Relaxed structures from a DFT study of the etch step SF6(g) → F (on 1 Ga) + SF5 (on 1 N) (SF6 breaking its S-F bond) on bare GaN(10-10)

They can include metastable forms, forms that only their symmetry keeps from distorting, and reference structures, such as a clean host or a free molecule. Many lattices were held, and may come from another functional. Learned potentials proposed many of the starting structures, and made any amorphous part.

A slab (6 F, 48 Ga, 48 N and 1 S atoms), relaxed in r2SCAN+rVV10 with the first 48 atoms held:
103
Lattice="10.8451 0 0 -4.9375 9.0948 0 0 0 27.5" pbc="T T F"
N 8.517 0.959 6
N 0.464 2.475 6
N 3.256 3.991 6
N 6.048 5.507 6
N -2.005 7.022 6
N 0.787 8.538 6
Ga 1.319 0.9 6.248
Ga 4.111 2.416 6.248
Ga 6.903 3.932 6.249
Ga -1.15 5.448 6.248
Ga 1.642 6.963 6.248
Ga 4.434 8.479 6.248
Ga 6.825 0.746 6.797
Ga -1.228 2.262 6.797
Ga 1.564 3.777 6.797
Ga 4.356 5.293 6.797
Ga -3.697 6.809 6.797
Ga -0.904 8.325 6.797
N 3.105 0.939 6.881
N 5.897 2.455 6.882
N -2.155 3.97 6.882
N 0.637 5.486 6.881
N 3.429 7.002 6.881
N -4.624 8.518 6.881
N 7.118 0.207 8.729
N -0.935 1.723 8.729
N 1.857 3.238 8.729
N 4.649 4.754 8.729
N -3.404 6.27 8.729
N -0.612 7.786 8.729
Ga -0.011 0.02 8.779
Ga 2.781 1.536 8.779
Ga 5.574 3.052 8.779
Ga -2.48 4.567 8.779
Ga 0.313 6.083 8.779
Ga 3.105 7.599 8.779
N 1.699 0.199 9.649
Ga 8.215 1.515 9.622
N 4.491 1.715 9.649
Ga 0.163 3.03 9.622
N 7.283 3.232 9.65
Ga 2.955 4.546 9.622
N -0.77 4.747 9.649
Ga 5.747 6.062 9.622
N 2.023 6.262 9.649
Ga -2.306 7.577 9.622
N 4.815 7.778 9.649
Ga 0.486 9.093 9.622
Ga 1.399 0.755 11.513
N 8.518 0.957 11.482
Ga 4.189 2.274 11.511
N 0.466 2.473 11.483
Ga 6.98 3.788 11.513
N 3.258 3.99 11.482
Ga -1.071 5.304 11.513
N 6.049 5.504 11.482
Ga 1.72 6.822 11.511
N -2.002 7.02 11.482
Ga 4.513 8.334 11.513
N 0.789 8.537 11.481
Ga 6.807 0.779 12.354
N 3.093 0.966 12.409
Ga -1.244 2.293 12.354
N 5.882 2.481 12.411
Ga 1.548 3.811 12.354
N -2.17 3.996 12.409
Ga 4.339 5.326 12.354
N 0.624 5.514 12.41
Ga -3.712 6.839 12.355
N 3.414 7.029 12.411
Ga -0.921 8.357 12.355
N -4.638 8.543 12.407
N -0.922 1.698 14.249
N 1.872 3.214 14.25
N -3.389 6.247 14.247
N -0.596 7.761 14.247
N 7.132 0.183 14.251
Ga 2.798 1.503 14.343
Ga 5.59 3.02 14.346
Ga -2.463 4.539 14.34
N 4.664 4.73 14.252
Ga 0.331 6.053 14.345
Ga 3.122 7.568 14.346
Ga -4.927 9.086 14.339
Ga 5.344 0.145 14.888
Ga 8.136 1.664 14.886
Ga 0.084 3.176 14.884
Ga 2.876 4.693 14.89
Ga 5.67 6.212 14.886
Ga -2.383 7.724 14.893
N -0.771 4.75 15.146
N 1.695 0.208 15.15
N 4.488 1.721 15.157
N 7.281 3.24 15.155
N 2.02 6.269 15.159
N 4.814 7.787 15.154
F -1.873 6.809 17.173
F -3.704 7.77 18.029
F -1.762 8.852 18.077
S -2.271 7.46 18.592
F -2.766 6.049 19.072
F -0.83 7.129 19.12
F -2.656 8.088 19.974

A slab (6 F, 48 Ga, 48 N and 1 S atoms), relaxed in r2SCAN+rVV10 with the first 48 atoms held:
103
Lattice="10.8451 0 0 -4.9375 9.0948 0 0 0 27.5" pbc="T T F"
N 8.517 0.959 6
N 0.464 2.475 6
N 3.256 3.991 6
N 6.048 5.507 6
N -2.005 7.022 6
N 0.787 8.538 6
Ga 1.319 0.9 6.248
Ga 4.111 2.416 6.248
Ga 6.903 3.932 6.249
Ga -1.15 5.448 6.248
Ga 1.642 6.963 6.248
Ga 4.434 8.479 6.248
Ga 6.825 0.746 6.797
Ga -1.228 2.262 6.797
Ga 1.564 3.777 6.797
Ga 4.356 5.293 6.797
Ga -3.697 6.809 6.797
Ga -0.904 8.325 6.797
N 3.105 0.939 6.881
N 5.897 2.455 6.882
N -2.155 3.97 6.882
N 0.637 5.486 6.881
N 3.429 7.002 6.881
N -4.624 8.518 6.881
N 7.118 0.207 8.729
N -0.935 1.723 8.729
N 1.857 3.238 8.729
N 4.649 4.754 8.729
N -3.404 6.27 8.729
N -0.612 7.786 8.729
Ga -0.011 0.02 8.779
Ga 2.781 1.536 8.779
Ga 5.574 3.052 8.779
Ga -2.48 4.567 8.779
Ga 0.313 6.083 8.779
Ga 3.105 7.599 8.779
N 1.699 0.199 9.649
Ga 8.215 1.515 9.622
N 4.491 1.715 9.649
Ga 0.163 3.03 9.622
N 7.283 3.232 9.65
Ga 2.955 4.546 9.622
N -0.77 4.747 9.649
Ga 5.747 6.062 9.622
N 2.023 6.262 9.649
Ga -2.306 7.577 9.622
N 4.815 7.778 9.649
Ga 0.486 9.093 9.622
Ga 1.393 0.767 11.501
N 8.522 0.949 11.477
Ga 4.185 2.266 11.515
N 0.465 2.476 11.473
Ga 6.973 3.793 11.509
N 3.262 3.983 11.477
Ga -1.071 5.304 11.511
N 6.052 5.516 11.485
Ga 1.72 6.829 11.508
N -2.003 7.019 11.474
Ga 4.522 8.332 11.517
N 0.778 8.54 11.484
Ga 9.594 2.301 12.339
Ga 1.545 3.822 12.34
Ga 6.81 0.773 12.353
N 3.07 0.943 12.438
N 5.88 2.475 12.403
N 8.667 3.998 12.395
Ga 4.344 5.322 12.355
N 0.626 5.522 12.397
Ga -3.687 6.833 12.382
N 3.421 7.027 12.404
Ga -0.928 8.329 12.382
N -4.606 8.551 12.438
N 7.144 0.174 14.249
N -0.911 1.681 14.205
N 1.879 3.197 14.206
N -3.388 6.272 14.245
N -0.62 7.772 14.246
Ga 2.849 1.532 14.309
Ga 5.598 3.01 14.338
Ga -2.467 4.544 14.337
N 4.663 4.715 14.251
Ga 0.328 6.057 14.341
Ga 3.124 7.554 14.34
Ga 5.864 9.056 14.309
Ga 5.359 0.117 14.892
Ga 8.151 1.658 14.882
Ga 0.093 3.157 14.867
Ga 2.873 4.676 14.885
Ga 5.684 6.181 14.897
N 4.507 1.701 15.144
N 7.288 3.228 15.129
N -0.757 4.722 15.077
N 2.024 6.255 15.134
N 4.818 7.758 15.144
Ga -2.264 7.501 15.21
N 1.7 0.2 15.348
F -0.068 1.114 16.755
F 1.911 2.178 16.757
F -1.905 6.83 16.804
S 1.475 0.617 16.994
F 2.969 0.269 17.372
F -3.995 8.273 17.37
F 1.255 1.025 18.517

A slab (6 F, 48 Ga, 48 N and 1 S atoms), relaxed in r2SCAN+rVV10 with the first 48 atoms held:
103
Lattice="10.8451 0 0 -4.9375 9.0948 0 0 0 27.5" pbc="T T F"
N 8.517 0.959 6
N 0.464 2.475 6
N 3.256 3.991 6
N 6.048 5.507 6
N -2.005 7.022 6
N 0.787 8.538 6
Ga 1.319 0.9 6.248
Ga 4.111 2.416 6.248
Ga 6.903 3.932 6.249
Ga -1.15 5.448 6.248
Ga 1.642 6.963 6.248
Ga 4.434 8.479 6.248
Ga 6.825 0.746 6.797
Ga -1.228 2.262 6.797
Ga 1.564 3.777 6.797
Ga 4.356 5.293 6.797
Ga -3.697 6.809 6.797
Ga -0.904 8.325 6.797
N 3.105 0.939 6.881
N 5.897 2.455 6.882
N -2.155 3.97 6.882
N 0.637 5.486 6.881
N 3.429 7.002 6.881
N -4.624 8.518 6.881
N 7.118 0.207 8.729
N -0.935 1.723 8.729
N 1.857 3.238 8.729
N 4.649 4.754 8.729
N -3.404 6.27 8.729
N -0.612 7.786 8.729
Ga -0.011 0.02 8.779
Ga 2.781 1.536 8.779
Ga 5.574 3.052 8.779
Ga -2.48 4.567 8.779
Ga 0.313 6.083 8.779
Ga 3.105 7.599 8.779
N 1.699 0.199 9.649
Ga 8.215 1.515 9.622
N 4.491 1.715 9.649
Ga 0.163 3.03 9.622
N 7.283 3.232 9.65
Ga 2.955 4.546 9.622
N -0.77 4.747 9.649
Ga 5.747 6.062 9.622
N 2.023 6.262 9.649
Ga -2.306 7.577 9.622
N 4.815 7.778 9.649
Ga 0.486 9.093 9.622
Ga 1.401 0.758 11.513
N 8.522 0.958 11.483
Ga 4.192 2.276 11.512
N 0.469 2.475 11.483
Ga 6.984 3.789 11.514
N 3.262 3.992 11.482
Ga -1.068 5.306 11.513
N 6.053 5.506 11.482
Ga 1.723 6.825 11.511
N -2 7.022 11.481
Ga 4.516 8.336 11.514
N 0.793 8.54 11.481
Ga 6.812 0.781 12.355
N 3.096 0.968 12.408
Ga -1.241 2.295 12.354
N 5.886 2.483 12.412
Ga 1.552 3.815 12.352
N -2.166 3.998 12.409
Ga 4.344 5.33 12.355
N 0.627 5.516 12.409
Ga -3.709 6.842 12.355
N 3.416 7.031 12.412
Ga -0.917 8.359 12.352
N -4.635 8.545 12.409
N -0.919 1.702 14.249
N 1.877 3.219 14.248
N -3.386 6.252 14.247
N -0.596 7.764 14.243
N 7.135 0.186 14.253
Ga 2.802 1.507 14.343
Ga 5.59 3.023 14.347
Ga -2.46 4.544 14.34
N 4.666 4.734 14.253
Ga 0.333 6.057 14.341
Ga 3.124 7.571 14.348
Ga -4.925 9.09 14.341
Ga 5.344 0.146 14.887
Ga 8.138 1.669 14.885
Ga 0.088 3.18 14.881
Ga 2.879 4.698 14.889
Ga 5.673 6.215 14.885
Ga -2.382 7.732 14.891
N -0.768 4.754 15.148
N 1.698 0.214 15.157
N 4.49 1.723 15.157
N 7.283 3.245 15.153
N 2.02 6.273 15.16
N 4.816 7.79 15.153
F -2.181 6.722 17.222
F -0.279 7.885 17.444
F -0.424 5.825 18.261
S -1.244 7.139 18.456
F -2.077 8.458 18.616
F -2.223 6.396 19.431
F -0.326 7.558 19.654

A slab (6 F, 48 Ga, 48 N and 1 S atoms), relaxed in r2SCAN+rVV10 with the first 48 atoms held:
103
Lattice="10.8451 0 0 -4.9375 9.0948 0 0 0 27.5" pbc="T T F"
N 8.517 0.959 6
N 0.464 2.475 6
N 3.256 3.991 6
N 6.048 5.507 6
N -2.005 7.022 6
N 0.787 8.538 6
Ga 1.319 0.9 6.248
Ga 4.111 2.416 6.248
Ga 6.903 3.932 6.249
Ga -1.15 5.448 6.248
Ga 1.642 6.963 6.248
Ga 4.434 8.479 6.248
Ga 6.825 0.746 6.797
Ga -1.228 2.262 6.797
Ga 1.564 3.777 6.797
Ga 4.356 5.293 6.797
Ga -3.697 6.809 6.797
Ga -0.904 8.325 6.797
N 3.105 0.939 6.881
N 5.897 2.455 6.882
N -2.155 3.97 6.882
N 0.637 5.486 6.881
N 3.429 7.002 6.881
N -4.624 8.518 6.881
N 7.118 0.207 8.729
N -0.935 1.723 8.729
N 1.857 3.238 8.729
N 4.649 4.754 8.729
N -3.404 6.27 8.729
N -0.612 7.786 8.729
Ga -0.011 0.02 8.779
Ga 2.781 1.536 8.779
Ga 5.574 3.052 8.779
Ga -2.48 4.567 8.779
Ga 0.313 6.083 8.779
Ga 3.105 7.599 8.779
N 1.699 0.199 9.649
Ga 8.215 1.515 9.622
N 4.491 1.715 9.649
Ga 0.163 3.03 9.622
N 7.283 3.232 9.65
Ga 2.955 4.546 9.622
N -0.77 4.747 9.649
Ga 5.747 6.062 9.622
N 2.023 6.262 9.649
Ga -2.306 7.577 9.622
N 4.815 7.778 9.649
Ga 0.486 9.093 9.622
Ga 1.398 0.756 11.513
N 8.518 0.957 11.482
Ga 4.188 2.274 11.511
N 0.466 2.473 11.482
Ga 6.981 3.788 11.513
N 3.258 3.99 11.482
Ga -1.071 5.305 11.513
N 6.05 5.505 11.483
Ga 1.719 6.822 11.511
N -2.003 7.02 11.482
Ga 4.513 8.334 11.513
N 0.788 8.537 11.481
Ga 6.807 0.779 12.353
N 3.093 0.966 12.408
Ga -1.244 2.293 12.353
N 5.882 2.481 12.41
Ga 1.547 3.812 12.353
N -2.169 3.997 12.409
Ga 4.34 5.327 12.354
N 0.623 5.514 12.411
Ga -3.711 6.84 12.358
N 3.413 7.028 12.411
Ga -0.921 8.357 12.356
N -4.638 8.543 12.408
N 7.131 0.182 14.25
N -0.922 1.698 14.247
N 1.873 3.215 14.248
N -0.599 7.761 14.249
Ga 2.797 1.504 14.342
Ga 5.589 3.019 14.345
Ga -2.463 4.539 14.339
N 4.664 4.73 14.252
Ga 0.33 6.053 14.346
N -3.388 6.249 14.252
Ga 3.122 7.568 14.345
Ga -4.928 9.086 14.339
Ga 5.343 0.144 14.888
Ga 8.136 1.662 14.884
Ga 0.085 3.175 14.883
Ga 2.876 4.694 14.889
Ga 5.669 6.213 14.885
Ga -2.385 7.73 14.898
N 1.693 0.213 15.154
N 4.488 1.72 15.155
N 7.281 3.238 15.15
N -0.772 4.748 15.151
N 2.019 6.269 15.158
N 4.812 7.788 15.153
F -1.769 6.991 17.199
F 7.711 5.238 17.487
F -3.906 7.294 17.789
S -2.715 6.455 18.387
F -1.506 5.632 18.947
F -2.283 7.689 19.254
F 7.211 5.941 19.546
